DFT results

| Formula | Symmetry | Theory | Remark | Result |
|---|---|---|---|---|
| monoclinic La2BiO5 | C2 | r²SCAN | signs depend on the cell's orientation | piezoelectric coefficient e14 -0.08 C/m²; piezoelectric coefficient e16 -0.24 C/m²; piezoelectric coefficient e21 0.21 C/m²; piezoelectric coefficient e22 -0.60 C/m²; piezoelectric coefficient e23 0.22 C/m²; piezoelectric coefficient e25 -0.03 C/m² |
| monoclinic Ag2HgGeS4 | Pc | r²SCAN | signs depend on the cell's orientation | piezoelectric strain constant d11 -12.1 pC/N; piezoelectric strain constant d12 8.1 pC/N; piezoelectric strain constant d13 6.3 pC/N; piezoelectric strain constant d15 4.8 pC/N; piezoelectric strain constant d24 -5.1 pC/N; piezoelectric strain constant d26 20.1 pC/N |